DFT results

tetragonal ordered CdTe₀.₂S₀.₈ (001) (I4̄m2), outermost layer a half-occupied layer of Cd, subsurface S, Cd, S, Cd, S, Cd and S and, on the other side, outermost layer a half-occupied layer of Cd, subsurface Te
functional: r²SCAN+rVV10
average surface formation energy: 0.58 J/m²
E − E_VBM of occupied surface states: 0.11 eV
average isotropic surface stress (positive = tensile): -0.2 N/m

Cd5Se4S (P3m1), Se vacancy, site 1b at 1/3 2/3 0.82
functional: r²SCAN+rVV10 with HSE06 band edges
remark: further charges may be stable
(2+/0) charge transition level above the VBM: 0.73 eV
(2+/0) charge transition level below the CBM: 0.84 eV